- P substituting for Al at the Σ5 (310)[001] symmetric tilt grain boundary in IrAl with the CsCl structure, one segregated atom for every 0.85 nm² of boundary: PBEsol (remark: not checked against measurements) minimum segregation energy over all sites, relative to a substitutional site in bulk IrAl (negative if bound) -1.93 eV